With LDA (VWN), we obtain for AgAlTe₂ (No. 166) (lattice fixed to that of InAlTe₂) a density of states within about 0.2 eV of the Fermi level of 0.469 states/eV per atom and a mean Fermi velocity of 4.439 10⁵ m/s.
Calculations on YRuAl (P-62m) with HSE06 hybrid DFT yield a density of states within about 0.2 eV of the Fermi level of 0.440 states/eV per atom, a shear modulus (Hill average) of 38.27 GPa, a Young's modulus (Hill average) of 103.6 GPa, an elastic constant C11 of 159.2 GPa, an elastic constant C12 of 83.52 GPa and an elastic constant C13 of 106.2 GPa.
Calculations on Ta2TiC3 (I4/mmm) with HSE06 hybrid DFT yield a density of states within about 0.2 eV of the Fermi level of 0.255 states/eV per atom.
Calculations on Sc2ZnAl3 (R-3m) with HSE06 hybrid DFT yield a density of states within about 0.2 eV of the Fermi level of 0.543 states/eV per atom, a shear modulus (Hill average) of 67.82 GPa, a Young's modulus (Hill average) of 162.7 GPa, an elastic constant C11 of 181.3 GPa, an elastic constant C12 of 43.03 GPa and an elastic constant C13 of 44.63 GPa.
Calculations on ordered Zr₁.₅Ti₀.₅PTe₂ (No. 6) (lattice fixed to that of Zr₃TiP₂Se₄) with r²SCAN+rVV10 yield a density of states within about 0.2 eV of the Fermi level of 0.400 states/eV per atom.
Calculations on WPt₂Ni (No. 139) with DFT (PBEsol) yield a density of states within about 0.2 eV of the Fermi level of 0.688 states/eV per atom, a mean Fermi velocity of 3.488 10⁵ m/s, a shear modulus (Hill average) of 129.4 GPa, a Young's modulus (Hill average) of 340.5 GPa, an elastic constant C11 of 403.3 GPa and an elastic constant C12 of 266.2 GPa.
Calculations on LaMgNi₂Ga₂ (No. 164) (at 3 GPa) with r²SCAN+rVV10 yield a density of states within about 0.2 eV of the Fermi level of 0.551 states/eV per atom.
Calculations on TiCo₄Pt (No. 216) with SCAN+rVV10 (remark: doubtful) yield a density of states within about 0.2 eV of the Fermi level of 1.091 states/eV per atom, a spin polarisation near the Fermi level of -56.28 % and a largest spin moment on one atom of 1.803 μB.
Calculations on ScMoB₂ (No. 38) with LDA (VWN) yield a density of states within about 0.2 eV of the Fermi level of 0.388 states/eV per atom and a mean Fermi velocity of 4.206 10⁵ m/s.
With HSE06 hybrid DFT, we obtain for Ta₂PtAl₃ (No. 166) a density of states within about 0.2 eV of the Fermi level of 0.341 states/eV per atom.
With r2SCAN meta-GGA, we obtain for Zr2InC (R3m) a density of states within about 0.2 eV of the Fermi level of 0.255 states/eV per atom and a mean Fermi velocity of 5.923 10⁵ m/s.
Calculations on YZrF6 (Fm-3m) with MS0 yield a density of states within about 0.2 eV of the Fermi level of 1.010 states/eV per atom.
Calculations on Co₂WSi₆ (No. 21) with rVV10 yield a density of states within about 0.2 eV of the Fermi level of 0.739 states/eV per atom.
With r²SCAN-L, we obtain for TiAgAl₃ (No. 156) a density of states within about 0.2 eV of the Fermi level of 0.626 states/eV per atom.
Calculations on 1T-PdSe₂ with DFT-LDA yield a density of states within about 0.2 eV of the Fermi level of 0.415 states/eV per atom and a mean Fermi velocity of 5.118 10⁵ m/s.
Calculations on Nb₃Co (No. 225) with HISS yield a density of states within about 0.2 eV of the Fermi level of 0.408 states/eV per atom and a mean Fermi velocity of 3.736 10⁵ m/s.
Calculations on WVS3Se (P3m1) (+0.5% biaxial strain in the (0001) plane) with DFT-LDA yield a density of states within about 0.2 eV of the Fermi level of 0.428 states/eV per atom, a spin polarisation near the Fermi level of -33.45 % and a largest spin moment on one atom of 0.508 μB.
With DFT-LDA, we obtain for Sn4SiGe3 (Pmm2) (+4.5% shear strain between [001] and [100]) a density of states within about 0.2 eV of the Fermi level of 0.127 states/eV per atom, an energy relative to the unstrained cell of 6.007 meV/atom and a shear stress of 1.574 GPa.
Calculations on Nd2Ru2GeSi (P4mm) (at 4 GPa) with r2SCAN meta-GGA (remark: doubtful: the cell isn't fully relaxed) yield a density of states within about 0.2 eV of the Fermi level of 1.048 states/eV per atom, a spin polarisation near the Fermi level of 47.39 % and a largest spin moment on one atom of 3.003 μB.
Calculations on Y₂Ni₂Ga (No. 71) (+0.75% (001) biaxial strain) with r²SCAN+rVV10 yield a density of states within about 0.2 eV of the Fermi level of 0.614 states/eV per atom, an energy relative to the unstrained cell of 1.019 meV/atom and a mean in-plane stress, positive in tension of 1.171 GPa.
With HSE06 hybrid DFT, we obtain for ordered Ge₀.₅Si₀.₅MoSb (No. 115) a density of states within about 0.2 eV of the Fermi level of 0.552 states/eV per atom.
With HSE06 hybrid DFT, we obtain for MgAl (P4/mmm) a density of states within about 0.2 eV of the Fermi level of 0.351 states/eV per atom and a mean Fermi velocity of 13.01 10⁵ m/s.
With DFT (PBEsol), we obtain for Zr2Hf3Ir (R-3m) a density of states within about 0.2 eV of the Fermi level of 0.960 states/eV per atom, a shear modulus (Hill average) of 60.07 GPa, a Young's modulus (Hill average) of 156.8 GPa, an elastic constant C11 of 198.5 GPa, an elastic constant C12 of 74.86 GPa and an elastic constant C13 of 107.5 GPa.
With r²SCAN-L, we obtain for NbNi₂Cu (No. 139) a density of states within about 0.2 eV of the Fermi level of 0.928 states/eV per atom and a mean Fermi velocity of 1.803 10⁵ m/s.
With DFT-LDA, we obtain for Ta₂Nb₂CN (No. 164) a density of states within about 0.2 eV of the Fermi level of 0.388 states/eV per atom.
With HSE06 hybrid DFT, we obtain for HfV3C4 (Pm-3m) a density of states within about 0.2 eV of the Fermi level of 0.408 states/eV per atom, a shear modulus (Hill average) of 220.2 GPa, a Young's modulus (Hill average) of 531.9 GPa, an elastic constant C11 of 633.3 GPa, an elastic constant C12 of 138.2 GPa and an elastic constant C44 of 203.6 GPa.
Calculations on TiTaNi₂Al₄ (No. 25) (-2% uniaxial deformation along [001]) with DFT (PBEsol) yield a density of states within about 0.2 eV of the Fermi level of 0.766 states/eV per atom, an energy relative to the unstrained cell of 3.506 meV/atom and a uniaxial stress, positive in tension of -3.688 GPa.
With DFT (PBEsol), we obtain for Cu₄Sb (No. 87) a density of states within about 0.2 eV of the Fermi level of 0.293 states/eV per atom.
With HSE06 hybrid DFT, we obtain for CdZrZn₂ (No. 123) (lattice fixed to that of MgZrZn₂) a density of states within about 0.2 eV of the Fermi level of 0.340 states/eV per atom and a mean Fermi velocity of 7.027 10⁵ m/s.
With DFT-LDA, we obtain for CaCoMnGe2 (I-4m2) a density of states within about 0.2 eV of the Fermi level of 0.745 states/eV per atom, a spin polarisation near the Fermi level of -48.55 % and a largest spin moment on one atom of 1.989 μB.
With HSEsol, we obtain for CoNi₂Ga (No. 123) a density of states within about 0.2 eV of the Fermi level of 0.325 states/eV per atom, a spin polarisation near the Fermi level of -18.54 % and a largest spin moment on one atom of 2.036 μB.
Calculations on InAl3N2As2 (P3m1) (+1% biaxial strain in the (11-20) plane) with DFT (PBEsol) yield a density of states within about 0.2 eV of the Fermi level of 0.097 states/eV per atom, an energy relative to the unstrained cell of 1.852 meV/atom and a mean in-plane stress, positive in tension of 1.609 GPa.